Computed values

PBEsol gives the PdNiAu₆ (100) surface (I4/mmm, No. 139) (film 10.1 angstroms in thickness) a work function of 5.3 eV.

PBEsol gives a slab cut parallel to the (001) plane of MgAs₂ (approximately 8 Å thick) an electron affinity of 3.6 eV.

r2SCAN gives Sn substituting for W in WRh3 (P63/mmc) (1 in 6) a substitution energy of 0.0 eV.

MS-B86bl gives TiMnRuAl (F-43m, No. 216) (remark: doubtful: it includes the strain energy of another functional's geometry) an energy of formation of -0.6 eV/atom.

PET-MAD-S 1.6 (machine-learned potential) predicts that Cdᵢ (q = 0) in CsCdZn₃As₃ (Pmm2, No. 25) (32-atom supercell, elemental reference states) has a defect formation energy of 1.7 eV.

r2SCAN gives the Pb₂SnS₃ (010) surface (Imm2, No. 44) (film 8.8 angstroms in thickness) a surface energy of 0.3 J/m2.

r2SCAN gives Na_{Nb} in beta-Nb₂C (P-31m, No. 162) (1 in every 18 substituted) a substitution energy of 4.0 eV.

optB88-vdW predicts that the CaPdCd (100) surface (Pnma, No. 62) (film 10.8 angstroms in thickness) (remark: doubtful: it includes the strain energy of another functional's geometry) has a surface energy of 1.2 J/m2.

MACE-MPA-0 (machine-learned potential) predicts that V_{O} (q = 0) (site 6 of 8) in HfZrGe₂O₈ (Pm, No. 6) (24-atom supercell, elemental reference states) has a defect formation energy of 4.0 eV.

r2SCAN predicts that HfTiPt3Ni3 (Fmmm) has a density of 14.78 g/cm³, a mean distance to the nearest neighbour of 2.636 Å, a lattice constant a of 7.570 Å, a lattice constant b of 7.707 Å, a lattice constant c of 15.22 Å and a mean distance from Ti to its 12 nearest neighbours of 2.688 Å.

HSE06 gives TiVO₄ (Pca2₁, No. 29) a largest spin moment on one atom of 0.833 μB.

HSE12s gives a sheet of MgBi2F12 (P-1) (1 layer) an electron affinity of 7.3 eV.

r2SCAN predicts that Ga_{Al} in KNaAl₂Si₂ (P4mm, No. 99) (1 in every 16 substituted) has a lattice constant a of 4.164 Å, a lattice constant c of 8.072 Å, a mean distance from the doped site to its 4 nearest neighbours of 2.577 Å and a change in volume per atom of 0.006 %.

optPBE-vdW predicts that Pt₇ZnSi₂ (I4/mmm, No. 139) has a density of states within about 0.2 eV of the Fermi level of 0.413 states/eV per atom.

r2SCAN predicts that a slab cut parallel to the (101) plane of Ca₂ScPd₃ (ca. 10 Å thick, in the ordered crystal's own setting, outermost Ca sites occupied by Li) has a density of states within about 0.2 eV of the Fermi level of 0.462 states/eV per atom.

r2SCAN predicts that Ta_{Zr} (next to 6 Hf and 6 Zr) in HfZr₂ (P-62m, No. 189) (dopant: Ta, 3.12%) has a density of states within about 0.4 eV of the Fermi level of 0.974 states/eV per atom.

HSE12s gives CoNi₃Al₄ (Pmmm, No. 47) a density of states within about 0.4 eV of the Fermi level of 0.281 states/eV per atom.

RS-DDH gives CsRb₃C₄O₄ (Amm2, No. 38) a calculated band gap of 4.8 eV.

MS-B86bl gives Ti2TaAl3 (Cmmm) a density of states within about 0.2 eV of the Fermi level of 0.631 states/eV per atom.

HLE16 predicts that V_{Cs} (q = 0) in CsRhSe₂ (P-3m1, No. 164) (36-site supercell) (remark: doubtful) has a net spin moment of the cell of 0.988 μB.

HSE06 predicts that Hf substituting for Ca in Ca2LaAl9 (R-3m) (1 in 8) has a density of states within about 0.4 eV of the Fermi level of 0.367 states/eV per atom.

WC gives MgHgPbSiP4 (I-4) (remark: doubtful: it includes the strain energy of another functional's geometry) an energy of formation of -0.1 eV/atom.

LDA predicts that NiAgBi₂ (P-3m1, No. 164) has an elastic Debye temperature of 197.4 K.

LDA gives Ti_{V} (q = 0) in TiV₂Mn (Immm, No. 71) (36-atom supercell, elemental reference states) (remark: doubtful: it includes the strain energy of another functional's geometry) a defect formation energy of 0.0 eV.